Calculations on a (11-20)-oriented surface of ruthenium thallium fluoride (RuTlF6) (space group R-3m) (15.5 Å thick) with DFT-PBEsol yield a net spin moment of 0.4 Bohr magnetons per atom.

With DFT-PBEsol, we obtain for CrAl2 intermetallic (space group I41/amd) a net spin moment of 0.7 Bohr magnetons per atom.

Calculations on a film, in (110) orientation, of rubidium manganese copper telluride (Rb2MnCu2Te4) (approximately 8 Å thick, indexed in the ordered unit cell, with Se on the outermost Te sites) with SOGGA yield a net spin moment of 0.3 Bohr magnetons per atom.

Calculations on LaGdCd6 intermetallic (space group P-6m2) with DFT-PBEsol yield a net spin moment of 0.9 Bohr magnetons per atom.

Calculations on a (010) film of CoPt3Ni3 (about 7 Å thick (on the ordered crystal's own axes), with Au for the outermost Pt) with DFT-r2SCAN yield a net spin moment of 0.8 Bohr magnetons per atom.

With DFT-r2SCAN, we obtain for FeCo6Ga3 intermetallic (space group P21/m) a net spin moment of 1.1 Bohr magnetons per atom.

With DFT-PBEsol, we obtain for Hf5Fe4Ga (space group P4/mmm) a net spin moment of 0.1 Bohr magnetons per atom.

Calculations on the (10-11) surface of Co2Cu2Al (space group R-3m) (8.8 Å film) with DFT-HSE06 yield a net spin moment of 0.7 Bohr magnetons per atom.

Calculations on MoCs2OF5 (space group I4mm) with RS-DDH yield a net spin moment of 0.1 Bohr magnetons per atom.

With DFT-r2SCAN, we obtain for a (001)-oriented surface of manganese rhodium phosphide (MnRhP) (space group Pnma) (10.5 Å thick) a net spin moment of 1.2 Bohr magnetons per atom.

With DFT-r2SCAN, we obtain for a (001)-oriented surface of uranium bismuth telluride (UBiTe) (space group P4/nmm) (8.9 Å thick) a net spin moment of 0.9 Bohr magnetons per atom.

Calculations on rubidium magnesium chromium fluoride (RbMgCrF6) (space group P312) with DFT-HSE06 yield a net spin moment of 0.3 Bohr magnetons per atom.